First-principles data

* monoclinic HfO2(010) between Mo(110) electrodes with 5.6 more O per nm², model's only Hf atom bonded to six O and one Mo in the monoclinic HfO2(010) in a stack: PBEsol on r²SCAN geometries (remark: atoms' shifts narrowly missed their lab check; one small model of the interface; the shift's zero is unsure by a few tenths of an eV; the frozen core made Hf's shifts 21% too large in test molecules) initial-state Hf 4f binding-energy shift (relative to the mean line 3 to 5.5 Å from the metal in the monoclinic HfO2(010)) 0.02 eV